DFT results

- CH2NC(CH3)NC adsorbed on the Ir(111) surface: rev-vdW-DF2 nearest-neighbour C_ads–Ir_surf distance 1.99 Å, nearest-neighbour N_ads–Ir_surf distance 2.02 Å, longest C–N bond in the adsorbed species 1.44 Å, carbon–carbon bond length in the adsorbate 1.49 Å